According to transition-state theory on optB88-vdW//r²SCAN+rVV10, (ethylcyclopentadienyl)(pyrrolyl)ruthenium adsorbed on a-SiO₂ slab with 4.1 surface OH per nm² (slab cell with a surface area of 1.45 nm²) (remark: not checked against measurements; one patch of a glass that a learned potential made; the slab has a lower form) has an Arrhenius Ea for molecular desorption at 250 °C of 1.67 eV, a log10 of the rate constant for non-dissociative desorption in s⁻¹ at 150 °C of -1.1, a log10 of the rate constant for non-dissociative desorption in s⁻¹ at 250 °C of 2.7, a log10 of the rate constant for non-dissociative desorption in s⁻¹ at 350 °C of 5.3 and a log10 of the rate constant for non-dissociative desorption in s⁻¹ at 450 °C of 7.1.